First-principles data

With r²SCAN, we obtain for an H atom (of a hydroxyl; nearest O at 0.976 and 2.28 Å; its O has Ga at 1.96 Å (which has 4 O), Ga at 2.20 Å (5 O), In at 2.37 Å (5 O)) at interstitial H (charge -1; as a hydroxyl; nearest metals Ga at 2.5 Å, Ga at 2.6 Å, In at 2.8 Å, Ga at 3.1 Å and Ga at 3.1 Å) in amorphous In-Ga-Zn oxide (In:Ga:Zn = 2:1:1) (remark: such values missed their lab check, which had only other elements; a learned potential made the glass; it may ionize in a larger cell; metals trap two of the electrons, and in HSE06 such forms are almost never as stable as charge +1; includes a lasting rearrangement of the glass) a quadrupole coupling C_Q of ²H of 0.269 MHz and a field-gradient asymmetry η of 0.01.

With LAK on r²SCAN geometries, we obtain for an O atom (neighbours Ga at 1.82 Å (which has 4 O), In at 2.14 Å (4 O), In at 2.15 Å (5 O); 2.72 Å from the defect) at an O vacancy (charge +1; the missing O was bonded to 1 In, 1 Ga and 1 Zn; nearest metals In at 1.7 Å, Zn at 1.9 Å, Ga at 2.7 Å, Zn at 2.9 Å and Zn at 3.6 Å) in amorphous InGaZnO4 with a low mass density of 4.75 g cm⁻³ (remark: a learned potential made the glass; this form is never the stable one in HSE06) a net s spin on the atom (in its PAW sphere) of 0.010 electrons and a net p spin on the atom (in its PAW sphere) of 0.055 electrons.

With PW6B95-D3(BJ)//ωB97X-D3(BJ), we obtain for the protonolysis reaction ScCl3(g) + HCOOH(g) → Sc(HCOO)Cl2(g) + HCl(g) (remark: the same calculation in ωB97M-V missed its lab check on transition metals' reaction enthalpies) a reaction enthalpy at 298 K of -54.8 kJ/mol.

With RPBE//rev-vdW-DF2, we obtain for the reaction CH3NH* → CH3N* + H* on Ru(0001) (remark: not checked against measurements) a reaction energy (each species adsorbed separately) of -0.78 eV.

With RPBE, we obtain for antimony cluster containing 4 atoms, supported on titanium(0001) (adsorbed without reacting with the surface) (remark: the same calculation in r2SCAN+rVV10 missed its lab check; the slab's magnetism may be an artefact) an energy of the heaped or upright form less the flat-lying form of 4.09 eV.

Calculations on an isolated 0.78 nm thick (111) slab of IrAl (space group Pm-3m) (9 atomic planes, both outermost planes Al, [1-21] transport at 300 K) with r²SCAN (remark: not checked against measurements) yield a ballistic conductance per width (Fermi level shifted by -0.2 eV) of 6.87 G₀/nm, a ballistic conductance per width (Fermi level shifted by -0.1 eV) of 6.58 G₀/nm, a ballistic conductance per width (Fermi level shifted by +0.1 eV) of 5.86 G₀/nm and a ballistic conductance per width (Fermi level shifted by +0.2 eV) of 5.96 G₀/nm.

With optB86b-vdW on r²SCAN geometries, we obtain for vacancy-mediated migration of Al in W (space group Im-3m) (replacing tungsten, with a tungsten-site vacancy as its partner) (remark: the same calculation in r2SCAN missed its lab check on differences between solutes) an activation energy of diffusion with equilibrium vacancies of 5.02 eV and an activation energy of diffusion at a fixed vacancy concentration of 1.75 eV.

With r²SCAN+rVV10, we obtain for the reaction Ru(EtCp)(NC4H4) → C11H12NRu* + H* (by C-H scission; Ru(EtCp)(NC4H4) = (ethylcyclopentadienyl)(pyrrolyl)ruthenium) on bare Co(0001) surface (simulation cell cross-section 0.84 nm²) (remark: not checked against measurements) a reaction energy (from the separated reactants to the adsorbed products) of -2.18 eV.

Calculations on the reaction Mg(C5H5)2(g) + H* → MgC5H5* + C5H6(g) (exchange with a surface group; the molecule's C atom bonds to the surface group's H atom, and the rest of the molecule stays on the surface) at a surface N atom on H-passivated GaN(000-1) (three-quarters of the surface atoms H-terminated, A = 1.05 nm² per cell) with HSE06-D3(BJ)//r²SCAN+rVV10 (remark: not checked against measurements; a lower path may exist; includes a rearrangement after desorption) yield an overall barrier (largest rise from any state to a later one, desorption included) of 1.58 eV.

Calculations on the reaction Zr(HCOO)3* + F* + HCOOH(g) → Zr(HCOO)4* + HF(g) at a top Zr atom (originally bonded to already come out onto the surface, 6.4 Å from its site, and has 6 F) on fluorinated (-111)-oriented slab of monoclinic ZrO2 with 18.0 × 10¹⁴ fluorine atoms per cm² (rebuilt surface geometry, in-plane cell area 1.33 nm²) with RPBE//r²SCAN+rVV10 (remark: not checked against measurements; includes a rearrangement of the surface; the surface has many rebuilt forms, and lower ones may exist; the surface is metastable, as it has a lower form) yield a reaction energy of the ligand's uptake of 0.13 eV.

With r²SCAN, we obtain for S_Si in 4H-SiC (at the k site of the Si sublattice, magnetization 0 μB (charge state 0) and 1 μB (charge state -1), metastable geometry in charge state 0) (remark: from an extrapolated curve; such values missed their lab check) a relaxation energy (charge -1, from the geometry of charge 0) of 0.43 eV and a Huang Rhys factor (charge -1, from the geometry of charge 0) of 6.1.

With transition-state theory on rev-vdW-DF2//r²SCAN+rVV10 (no better than guessing on published processes), we obtain for the initial uptake of (ethylcyclopentadienyl)(pyrrolyl)ruthenium after the inhibitor acetylacetone (enol) (100 Pa; a full layer wherever it stays) on bare Ru(0001) versus amorphous SiO2 with 4.1 OH per nm² (precursor at 10 Pa) (remark: this method missed its lab check on sticking probabilities; first steps on ideal surfaces, not a film's selectivity; one patch of a glass that a learned potential made; the limits are for a further step that takes 1 s or no time; the slab has a lower form; this approach missed its lab check on selectivity; uptake on Ru(0001) is rough; uptake on SiO2 is rough) a lower limit of log10 of the uptake rate on Ru(0001) over that on SiO2 (150 °C) of -19.1 and a upper limit of log10 of the uptake rate on Ru(0001) over that on SiO2 (150 °C) of -12.2.

Calculations on RhCl_ads → Rh_ads + Cl_ads on the (111) surface of rhodium with rev-vdW-DF2 yield a Rh-Cl distance in the transition state (breaking bond) of 2.86 Å, a magnitude of the transition state's imaginary frequency (rigid slab) of 40 cm-1, a net Bader charge on the adsorbate in the transition state of -0.31 e and a zero-point correction to the forward barrier of -0.01 eV.

Calculations on CCHCHC adsorbed on Al-terminated θ-CuAl2(001) with rev-vdW-DF2 (remark: this method missed its lab check) yield a formation energy (against CH4(g) and H2(g)) of 5.39 eV.

Calculations on a pair of neutral K and Au atoms in vacuum (energies in the center-of-mass system, collision at zero impact parameter, lowest state found) with scalar-relativistic LDA (remark: not checked against measurements) yield a distance of closest approach (at 1 eV) of 1.885 Å, a distance of closest approach (at 3 eV) of 1.786 Å, a distance of closest approach (at 10 eV) of 1.593 Å, a distance of closest approach (at 30 eV) of 1.364 Å, a distance of closest approach (at 100 eV) of 1.093 Å and a distance of closest approach (at 300 eV) of 0.856 Å.

Calculations on cleavage along the (110) plane of Al3Sc (space group Pm-3m) (L12 structure, cut between atomic planes 1.44 Å apart, with Al and Sc outermost on one side and Al on the other) with PBEsol on rescaled r²SCAN geometries (remark: not checked against measurements) yield a relaxed work of separation (both faces together, in the 1×1 cell) of 3.26 J/m², a rigid work of separation (both faces together, unrelaxed) of 3.37 J/m² and a peak traction (in rigid separation, estimated at r2SCAN's peak opening) of 19.3 GPa.